(Mg, Sb) co-doped rutile TiO₂ with 1 Mg and 2 Sb on Ti sites in 16 formula units, lowest arrangement found, stress-free, space group Cm, the ideal rutile cell's axes a ≤ b, single domain at 0 K and fixed strain / r2SCAN+rVV10 with PBEsol's Born charges and ε∞ (remark: this method missed its lab check; the rutile cell can't hold a distortion that may lower it; a very soft mode makes the permittivity uncertain along one axis; functionals disagree on whether it's polar; the cell is polar, so this may be a frozen ferroelectric's response; its symmetry isn't settled; undoped rutile TiO2 comes out much too soft) / lower bound on the mean static permittivity 820 / lower bound on the static permittivity along a 980 / lower bound on the static permittivity along b 980 / static permittivity along c 650